formula & symmetry & functional & result \\
\hline
LaVGe3 & P63/mmc & r2SCAN & mean Bader basin volume (La) 21.1 Å³; mean Bader basin volume (V) 12.0 Å³; mean Bader basin volume (Ge) 21.9 Å³ \\
Ca$_5$Cu$_4$Mg & C2/m, no. 12 & r2SCAN & mean Bader basin volume (Ca) 23.5 Å³; mean Bader basin volume (Mg) 10.0 Å³; mean Bader basin volume (Cu) 35.2 Å³ \\
BeF$_5$Mo & C2/c, no. 15 & r²SCAN+U & mean Bader basin volume (Be) 1.3 Å³; mean Bader basin volume (Mo) 13.0 Å³; mean Bader basin volume (F) 15.7 Å³ \\
AsIn$_2$Pt$_8$ & P4/mmm, no. 123 & r2SCAN & mean Bader basin volume (Pt) 17.7 Å³; mean Bader basin volume (In) 12.8 Å³; mean Bader basin volume (As) 12.6 Å³ \\
thorium oxytelluride & P4/nmm, no. 129 & r2SCAN & mean Bader basin volume (Th) 19.9 Å³; mean Bader basin volume (O) 12.1 Å³; mean Bader basin volume (Te) 41.3 Å³ \\
Ge$_2$Nb$_3$Ru$_3$Si & P31m, no. 157 & r2SCAN & mean Bader basin volume (Nb) 13.9 Å³; mean Bader basin volume (Ru) 16.9 Å³; mean Bader basin volume (Ge) 16.3 Å³; mean Bader basin volume (Si) 11.5 Å³ \\
AuBa$_2$Ga$_4$Zn$_3$ & P-4m2, no. 115 & r2SCAN & mean Bader basin volume (Ba) 26.0 Å³; mean Bader basin volume (Au) 26.4 Å³; mean Bader basin volume (Zn) 19.5 Å³; mean Bader basin volume (Ga) 21.3 Å³ \\
CaGa$_2$Te$_4$ & I-4, no. 82 & r²SCAN+rVV10 & mean Bader basin volume (Ca) 16.3 Å³; mean Bader basin volume (Ga) 17.5 Å³; mean Bader basin volume (Te) 44.5 Å³ \\
CaPtSn & P-62m, no. 189 & r2SCAN & mean Bader basin volume (Ca) 13.3 Å³; mean Bader basin volume (Pt) 29.1 Å³; mean Bader basin volume (Sn) 23.9 Å³ \\
Br$_6$GeRbSc & P312, no. 149 & r²SCAN+rVV10 & mean Bader basin volume (Rb) 29.4 Å³; mean Bader basin volume (Sc) 10.4 Å³; mean Bader basin volume (Ge) 17.3 Å³; mean Bader basin volume (Br) 40.5 Å³ \\
MgPd3Au3 & P63/m & r2SCAN & mean Bader basin volume (Mg) 5.6 Å³; mean Bader basin volume (Pd) 17.7 Å³; mean Bader basin volume (Au) 18.4 Å³ \\
Ag$_2$Cl$_9$HgRb$_3$ & P-3m1, no. 164 & r²SCAN+rVV10 & mean Bader basin volume (Rb) 28.7 Å³; mean Bader basin volume (Ag) 15.5 Å³; mean Bader basin volume (Hg) 18.2 Å³; mean Bader basin volume (Cl) 29.4 Å³ \\
La3Au3Ga & C2/m & r2SCAN & mean Bader basin volume (La) 23.8 Å³; mean Bader basin volume (Au) 30.4 Å³; mean Bader basin volume (Ga) 19.5 Å³ \\
Mg$_2$Pd$_2$Sn$_2$Sr & R-3m, no. 166 & r2SCAN & mean Bader basin volume (Sr) 21.5 Å³; mean Bader basin volume (Mg) 6.3 Å³; mean Bader basin volume (Pd) 27.8 Å³; mean Bader basin volume (Sn) 35.2 Å³ \\
AuC$_2$Ti$_3$ MAX phase & - & r2SCAN & mean Bader basin volume (Ti) 8.8 Å³; mean Bader basin volume (Au) 23.8 Å³; mean Bader basin volume (C) 12.9 Å³ \\
Ba2PdPoO6 & Fm-3m & r2SCAN & mean Bader basin volume (Ba) 22.5 Å³; mean Bader basin volume (Pd) 11.2 Å³; mean Bader basin volume (Po) 13.4 Å³; mean Bader basin volume (O) 13.0 Å³ \\
BaNa$_4$Se$_6$Si$_2$ & C2, no. 5 & r²SCAN+rVV10 & mean Bader basin volume (Na) 10.0 Å³; mean Bader basin volume (Ba) 27.7 Å³; mean Bader basin volume (Si) 11.0 Å³; mean Bader basin volume (Se) 41.4 Å³ \\
Cs$_2$NpSe$_3$ & C2/m, no. 12 & r²SCAN+rVV10 & mean Bader basin volume (Cs) 38.7 Å³; mean Bader basin volume (Np) 21.4 Å³; mean Bader basin volume (Se) 38.9 Å³ \\
ordered FrI0.4Cl0.6 & C2/m & r²SCAN+rVV10 & mean Bader basin volume (Fr) 46.0 Å³; mean Bader basin volume (I) 62.3 Å³; mean Bader basin volume (Cl) 39.7 Å³ \\
Ce$_4$O$_4$Se$_3$ & Amm2, no. 38 & r2SCAN & mean Bader basin volume (Ce) 19.0 Å³; mean Bader basin volume (O) 14.1 Å³; mean Bader basin volume (Se) 30.5 Å³ \\
AsBa$_2$MgP & Cmc2$_1$, no. 36 & r²SCAN+rVV10 & mean Bader basin volume (Ba) 29.5 Å³; mean Bader basin volume (Mg) 7.6 Å³; mean Bader basin volume (As) 48.8 Å³; mean Bader basin volume (P) 40.5 Å³ \\
InMg$_2$Sc & P4/mmm, no. 123 & r2SCAN & mean Bader basin volume (Sc) 14.9 Å³; mean Bader basin volume (Mg) 13.8 Å³; mean Bader basin volume (In) 45.5 Å³ \\
B$_4$Ir$_3$Rh$_2$Y$_2$ & Fmmm, no. 69 & r2SCAN & mean Bader basin volume (Y) 14.3 Å³; mean Bader basin volume (Rh) 15.9 Å³; mean Bader basin volume (Ir) 19.2 Å³; mean Bader basin volume (B) 8.0 Å³ \\
Ca2ScPt3Si4 & P-4m2 & r2SCAN & mean Bader basin volume (Ca) 13.2 Å³; mean Bader basin volume (Sc) 10.9 Å³; mean Bader basin volume (Pt) 27.0 Å³; mean Bader basin volume (Si) 16.3 Å³ \\